DFT results

Within r²SCAN+D3(BJ)-ATM, a 2D slab of CuC2NH2Br is found to have an ionization potential of 4.57 eV.

Within PBEsol, anti-K2NiF4-type K4OBr2 (remark: doubtful) is found to have an orientationally averaged electronic relative permittivity ε_r,∞ of 2.782 and a direction-averaged n(0) of 1.668.

Within r2SCAN, the (100) face of La2Rh2Au (P4/mbm) (7.4 Å film) is found to have a DOS within ~0.2 eV of E_F of 0.631 states/eV per atom.

The (11-20) surface of LiNbO3-type MgTiO3 (R3c) (10.1 Å film) was studied in LDA, where its electron affinity χ equals 4.42 eV.

Within PET-OMAD-S (machine-learned potential), GeSc2Te4 (I-4m2) is found to have an average volume per atom of 28.0 Å^3/atom.

Ti3S (Cmcm) was studied in r2SCAN, where its a-axis lattice constant equals 3.346 Å, its cell length b equals 9.341 Å and its c equals 7.681 Å.

Within HSE06, the (110) surface of Ru2AlSi (P4/mmm) (8.3 Å film) (remark: doubtful) is found to have a DOS within ~0.2 eV of E_F of 0.247 states/eV per atom.

Within vdW-DF-cx, a neutral Cr vacancy (site 3 of 3) in CsCr5S8 (C2/m) (28-atom cell) (remark: not the ground state) is found to have a computed energy gap between occupied and unoccupied states of 0.000 eV.

Neutral Sr on the Cd site in K2SrCd2O4 (C2/m) (27-atom cell, from the pure elements) was studied in LDA (remark: doubtful: it includes the strain energy of another functional's geometry), where its E_form equals -2.76 eV.

ScAg3Zn2 (P63/mmc) was studied in r2SCAN, where its DOS within ~0.4 eV of E_F equals 0.482 states/eV per atom.

Within PBEsol, Br replacing S in Cu2ZnSnSSe3 (P1) (1 in 4) is found to have a computed energy gap between occupied and unoccupied states of 0.000 eV.

The (100) face of MgAuZn2 (I-4m2) (12.2 Å film) was studied in r2SCAN, where its work function φ equals 4.17 eV.